compound; symmetry; case; theory; result
Sc3O; R-3c; -; mBEEF; DOS within ~0.2 eV of EF 1.043 states/eV per atom
MgHfNi4; F-43m; (001)-plane biaxial strain: -3.6%; OFR2; "DOS within ~0.2 eV of EF 0.638 states/eV per atom; E_strained − E_unstrained 28.65 meV per atom; half-trace of the in-plane stress tensor (compression negative) -10.43 GPa"
δ-TeSb2; -; P = 1 GPa; rev-vdW-DF2; V/N 31.2 A^3/atom
CaGa2S4; I4/m; -; DFT (PBEsol); "elastic modulus C33 94.49 GPa; elastic modulus C44 7.31 GPa; Poisson's ratio (Hill) 0.239; longitudinal sound velocity vl (polycrystalline) 3.667 km/s; shear sound speed (polycrystalline) 2.147 km/s; Debye temperature from elastic wave velocities 249.3 K"